Computed values

BiHf2Sc2Sb (space group I4mm, #107) by PBEsol => ΔEf -0.6 eV per atom
AlAg8 (space group I4/mmm, #139), -3% biaxial strain in the (110) plane by PBEsol (remark: doubtful) => total energy per atom referenced to zero strain 10.11 meV/atom
Sr2SeH2 (space group I4/mmm, #139), +4.5% shear strain between [110] and [001] by TASK => computed lowest direct bandgap 3.841 eV
Al4Pt2Ru (space group R-3m, #166), +2% uniaxial strain along [0001] by r2SCAN (remark: without LO-TO splitting) => highest-frequency Γ mode without LO–TO splitting 345 cm⁻¹
Ce2N2Te (space group P-3m1) by PET-OMat-S (machine-learned potential) => lowest zone-centre optic mode frequency (negative when imaginary) 93.21 cm⁻¹
Ga2AlAg3O6 (space group C2/m, #12), -1% uniaxial strain along [001] by CHGNet 0.3.0 (machine-learned potential) => total energy per atom referenced to zero strain 0.465 meV/atom, σ_uniaxial (tensile > 0) -1.240 GPa
NaPCO (space group R-3, #148) by PBEsol => K0 36 GPa
Ca3NBi (space group P6_3/mmc, #194), on the lattice of Ca3NSb by HSE06 (remark: without LO-TO splitting) => highest-frequency Γ mode without LO–TO splitting 615 cm⁻¹
LaAl2Si2 (space group P-3m1) by PBEsol => ρλ along the c-axis 52.34 10⁻¹⁶ Ω m²
AlZn2Cu3 (space group Cmmm, #65) by r2SCAN => lowest zone-centre optic mode frequency (negative when imaginary) 40.70 cm⁻¹
In3CuLa4 (space group Pmm2, #25), +0.5% uniaxial strain along [010] by PBEsol => volume per atom 30 Å^3/atom
Ba2Hg (space group I4/mmm) by HSE06 (remark: without LO-TO splitting) => highest-frequency Γ mode without LO–TO splitting 84 cm⁻¹
InAuPt (space group Imma, #74) by HSE06 (remark: without LO-TO splitting) => highest-frequency Γ mode without LO–TO splitting 196 cm⁻¹
Zn2NiAg (space group P4/mmm, #123), on the lattice of RhNiZn2 by PBEsol => density of states within about 0.2 eV of the Fermi energy 0.406 states/eV per atom, Fermi velocity averaged over the Fermi surface 7.448 10⁵ m/s, highest spin moment of any atom 0.000 μ_B, unscreened plasma energy averaged over polarisation directions 7.396 eV, ħω_p,ab 7.580 eV, c-axis unscreened plasma energy 7.013 eV
AgPd3ZrHf (space group Imm2, #44) by rev-vdW-DF2 => ΔEf -0.7 eV per atom
Ba3Fe2S6 (space group I4/mmm) by PET-OMat-S (machine-learned potential) (remark: not the ground state) => stiffness matrix element C44 14.83 GPa, polycrystalline Poisson's ratio ν (Hill average) 0.294, aggregate compressional wave velocity VP 4.042 km s⁻¹, vt (polycrystal) 2.184 km s⁻¹, elastic-constant Debye temperature TD 246.7 K